{"compound": "tetragonal zirconia", "system": "substitutional copper on the zirconium site", "method": "r²SCAN with HSE06 band edges", "remark": "less sure for a partly filled d or f shell; the host's gap may be too narrow; this method missed its lab check", "(-1/-2) charge transition level above the VBM [eV]": 2.01, "(-1/-2) charge transition level below the CBM [eV]": 3.70, "(-2/-3) charge transition level above the VBM [eV]": 3.71, "(-2/-3) charge transition level below the CBM [eV]": 2.00}
{"compound": "4H-SiC", "space_group": "P63mc", "system": "Sn on C's site, on the 2b site with 4 Si neighbours at a mean 1.88 Å", "method": "G₀W₀@r²SCAN + r²SCAN relaxation energies", "remark": "a charge may not be stable; an unsure finite-size correction; the host's gap may be too narrow; not converged with the cell's size; not checked against measurements", "(+3/+2) charge transition level above the VBM [eV]": 0.18}
{"compound": "hawleyite (cadmium sulfide)", "system": "substitutional tantalum on the cadmium site", "method": "G₀W₀@r²SCAN + r²SCAN relaxation energies", "remark": "spin-orbit coupling matters here, and is left out; less sure for a partly filled d or f shell; an unsure finite-size correction; not converged with the cell's size; not checked against measurements", "(+3/+2) charge transition level above the VBM [eV]": 1.36}
{"compound": "beta-silicon nitride", "system": "substitutional antimony on the nitrogen site, N site, CN = 3 (Si), d_avg = 1.74 Å, M = 0 μB (q = -2), 1 μB (q = -3)", "method": "HISS", "remark": "it has rearranged away from the named sites; one charge is never the lowest (negative U); this method missed its lab check", "(-2/-3) charge transition level above the VBM [eV]": 6.04, "(-2/-3) charge transition level below the CBM [eV]": 0.58}